DFT results

Within r2SCAN, the (01-15) surface of NaSn4As3 (space group R-3m) is found to have an E_surf of 0.41 J/m2.
orthorhombic BiFeO3 (space group Pna21, #33) was studied in r²SCAN+U, where its calculated Eg (direct) equals 2.67 eV.